DFT results

Compound; Case; Method; Remark; Result
monoclinic (P21/c) Hf0.5Zr0.5O2 with Tm on 18.8% of the cation sites and compensating vacancies on 4.69% of the O sites; stress-free, one quasi-random Hf13Zr13Tm6O61 cell; r²SCAN; -; "mean static permittivity (at fixed strain) 17.7; lowest principal static permittivity (at fixed strain) 15.7; middle principal static permittivity (at fixed strain) 18.3; highest principal static permittivity (at fixed strain) 19.3"
the gas-phase reaction TeH(NEtMe) → TeH + NEtMe; -; a collision-limit estimate on r2SCAN-D4//PBE0-D3(BJ); "not checked against measurements; spin-orbit coupling is treated only roughly"; "log10 of an upper bound on the high-pressure rate constant in s⁻¹ (200 °C) 2.3; log10 of an upper bound on the high-pressure rate constant in s⁻¹ (300 °C) 5.0; log10 of an upper bound on the high-pressure rate constant in s⁻¹ (400 °C) 6.9"
amorphous InGaZnO_x (In/Ga/Zn molar ratio 2/1/1); "O atom (of a hydroxyl; neighbours In at 2.17 Å (which has 5 O), In at 2.29 Å (6 O), In at 2.37 Å (6 O); H at 0.986 Å; 0.99 Å from the defect) at interstitial H (charge +1; as a hydroxyl; nearest metals In at 2.5 Å, Ga at 2.7 Å, In at 2.7 Å, In at 2.8 Å and In at 3.1 Å)"; LAK with a full core hole on r2SCAN geometries; "such values missed their lab check; a learned potential made the glass"; "shift of the onset of the O K-edge absorption (relative to the same atom without the defect) 2.03 eV; shift of the centroid of the O K-edge absorption (relative to the same atom without the defect) 0.96 eV"
unsupported (111) nanosheet comprising 5 cationic layers of orthorhombic Pca21-Hf0.5Zr0.5O2; polar axis along c, alternating Hf and Zr planes, 6 H2O adsorbed per 45 Å² surface cell on each side; one-shot HSE06 on r2SCAN+rVV10 orbitals and geometries; "the same calculation in r2SCAN+rVV10 missed its lab check; includes the effect of the field from its faces' net charge"; energy change from the bare film (per H2O taken up, negative if favorable) -0.816 eV
removal of one neutral hydrogen atom from gaseous SiH2(CO)⁻ to leave SiH(CO)⁻; -; ωB97M-V//ωB97X-D3(BJ); not checked against measurements; dissociation energy at 0 K 2.04 eV
wurtzite GaN co-doped with Mg (6.25% of cation sites) and W (2.08% of cation sites); fully relaxed, single Ga44Mg3WN48 SQS, single domain; GGA-PBEsol; not checked against measurements; "elastic constant C11 322 GPa; elastic constant C12 125 GPa; elastic constant C13 93 GPa; elastic constant C33 343 GPa; elastic constant C44 85 GPa"
NH2- and H-passivated Si(100)-2×1 (one of each per dimer, NH2 lining one side of the row and H the other); "C atom (in C5H8O2; bonded to H and 2 C) of reacted acetylacetone (enol) (inserted into a surface Si-Si bond), adsorbate coverage of 0.85 per nm²"; HSE06 ΔSCF on r2SCAN+rVV10 geometries; "not checked against measurements; other products may be lower"; core-level C 1s binding-energy shift (relative to C bonded to H and 2 C in gaseous Hacac) -1.90 eV
splitting of the Si–Br bond in Si(SiH3)3–Br (a cluster mimicking Si after halogen-based etching) on reaction with HF under aqueous conditions; no further explicit waters, etchant at 1 mol/L, direct path with no adduct; ωB97M-V/C-PCM//B3LYP-D4; this method missed its lab check; "Gibbs energy of the reactant complex relative to the separated reactants (25 °C) 20.7 kJ/mol; Gibbs energy of the transition state relative to the separated reactants (Si-F forms, Si-Br breaks and H transfer, 25 °C) 147.1 kJ/mol; Gibbs energy of the product complex relative to the separated reactants (25 °C) 15.4 kJ/mol"